compound  theory  Al–Cl distance in the transition state, breaking bond [Å]  magnitude of the TS imaginary frequency with the slab atoms held fixed [1/cm]  Q_ads^TS (Bader, net) [e]  ΔE_ZPE‡ for the forward reaction [eV]
reaction AlCpCl2* → AlCpCl* + Cl* on Al-terminated Ni2Al3(10-11)  rev-vdW-DF2  3.14  80  -2.67  -0.07
AlH(CH₃)Cl(ads) → AlH(CH₃)(ads) + Cl(ads) on Al-terminated NiAl(100)  rev-vdW-DF2  3.20  93  -1.42  -0.02